Calculated properties

Within DSH, Sr$_6$S$_5$Se (C2/m) is found to have a theoretical E$_g$ (direct) of 4.675 eV. Within PET-OMAD-S+D3(BJ) (machine-learned potential), ordered Sn$_{0.5}$Ge$_{0.5}$Se$_2$ (C2/m) ((100) biaxial strain, ε = -1.5%) is found to have a frequency of the lowest Γ-point optical mode (negative values denote imaginary frequencies) of 60.02 cm-1. MgY$_2$Ag (P4/mmm) was studied in LAK, where its cell volume per atom equals 26.7 A^3/atom. Within DFT-r2SCAN, ZrTiAs (I4/mmm) is found to have a frequency of the lowest Γ-point optical mode (negative values denote imaginary frequencies) of 116.5 cm-1. Within DFT-HSE06, ordered Hg$_{0.4}$Zn$_{0.6}$S (R3m) (uniaxial ε_[11$\bar{2}$0] = +2%, ε$_⊥$ = 0) (remark: without LO-TO splitting) is found to have an ω$_{max}$(Γ) of 327 cm-1. Ba$_3$GeSn$_2$O$_9$ (P$\bar{3}$m1) (using the Ba$_3$PbSn$_2$O$_9$ cell parameters) was studied in mBEEF, where its density of states N(E) averaged over approximately E$_F$ ± 0.4 eV equals 0.301 states/eV per atom. Within OFR2, Ti$_{10}$CdIn (C2/m) is found to have a theoretical bandgap energy of 0.00 eV. Within r2SCAN+SOC, HgCN$_2$ (P2$_1$/c) (remark: doubtful: it includes the strain energy of another functional's geometry) is found to have an E$_f$ of 0.41 eV/atom. In experiments on HgCN2 (phase not stated), the formation enthalpy is 276 kJ/mol (298 K). Within DFT-PBEsol, α-NaFeO2-type SrHfN2 (R-3m) is found to have an E$_f$ of -1.55 eV/atom. BiAlO$_2$S (P4mm) was studied in DFT-PBEsol (remark: without LO-TO splitting), where its ω$_{max}$(Γ) equals 572 cm-1. Within DFT-r2SCAN, Lu3ScN2O3 (Cm) is found to have an electron effective mass of 0.81 mₑ. Within CHGNet 0.3.0 (machine-learned potential), ordered Cd$_{0.2}$Zn$_{0.8}$Se$_{0.8}$Te$_{0.2}$ (R3m) (at 2 GPa) is found to have a frequency of the lowest Γ-point optical mode (negative values denote imaginary frequencies) of 15.86 cm-1.